Formula & Case & Theory & d_min(Sn-N) to the leaving ligand in the reactant [angstrom] & Longest Sn–N distance to the leaving group in the reactant [angstrom] & Total Wiberg-Mayer bond index to the leaving ligand & Bader charge of the leaving ligand in the reactant [e] & Electronic bond dissociation energy without fragment relaxation [kJ/mol] \\
\hline
gas-phase reaction Sn(triaz)2 → Sn(triaz) + triaz & triaz: 1,3-diisopropyltriazenido & PBE0-D3(BJ) & 2.200 & 2.390 & 0.99 & -0.61 & 329 \\
gas-phase reaction Sn(Me-amd)2 → Sn(Me-amd) + Me-amd & Me-amd: N,N'-dimethylacetamidinato & PBE0-D3(BJ) & 2.186 & 2.365 & 0.95 & -0.61 & 334 \\